Simulation summary

Task: estimate the r²SCAN+rVV10 result for Y_W with adjacent adsorbed H in monolayer 2H-WS$_{2}$ without substrate (remark: the same atoms are lower as another defect; not checked against measurements).
Answer: binding energy (positive if they attract) (between neutral defects) 1.59 eV

Q: What does r²SCAN+rVV10 give for Co on Mo's site beside a vacancy of Se in free-standing monolayer 2H-MoSe2 (remark: not checked against measurements)?
A: The binding energy (positive if they attract) (between neutral defects) is 1.58 eV.